Calculations on monoclinic Pt6RuTa2 (#12) with r²SCAN yield a wavelength (dip in reflectance) of 540 nm and a reflectance (dip in reflectance) of 55 %. Calculations on orthorhombic CuPtS2 (#53) with r²SCAN yield a wavelength (dip in reflectance) of 460 nm and a reflectance (dip in reflectance) of 30 %. With r²SCAN, we obtain for monoclinic Cu2Pd2Ta (#12) a wavelength (dip in reflectance) of 410 nm and a reflectance (dip in reflectance) of 51 %. With r²SCAN, we obtain for ScAu2Al (P63/mmc) a wavelength (dip in reflectance) of 620 nm and a reflectance (dip in reflectance) of 42 %. Calculations on tetragonal NiSb4Y2 (#115) with r2SCAN+rVV10 yield a wavelength (dip in reflectance) of 490 nm and a reflectance (dip in reflectance) of 37 %. Calculations on GaSn2 (C2/m) with r²SCAN yield a wavelength (dip in reflectance) of 650 nm and a reflectance (dip in reflectance) of 81 %. With r²SCAN, we obtain for tetragonal AuLaPd2 (#123) a wavelength (dip in reflectance) of 520 nm and a reflectance (dip in reflectance) of 41 %. Calculations on Zr2TaTe6 (C2/m) with r2SCAN+rVV10 yield a wavelength (dip in reflectance) of 520 nm and a reflectance (dip in reflectance) of 26 %.